First-principles data

SrErCuS3 (strontium erbium copper sulfide) (Cmcm), electrons by DFT-HSE06 -> thermoelectric power (TEP) at 600 K with doping of 1e+18 per cubic centimetre -518 uV/K, thermoelectric power (TEP) at 600 K with doping of 1e+19 per cubic centimetre -322 uV/K, thermoelectric power (TEP) at 600 K with doping of 1e+20 per cubic centimetre -143 uV/K
Ti2SnO6 (titanium tin oxide) (P-31m), holes by HSE06 + spin-orbit coupling -> thermoelectric power (TEP) at 600 K with doping of 1e+18 per cubic centimetre 733 uV/K, thermoelectric power (TEP) at 600 K with doping of 1e+19 per cubic centimetre 535 uV/K, thermoelectric power (TEP) at 600 K with doping of 1e+20 per cubic centimetre 338 uV/K, thermoelectric power (TEP) at 600 K with doping of 1e+21 per cubic centimetre 160 uV/K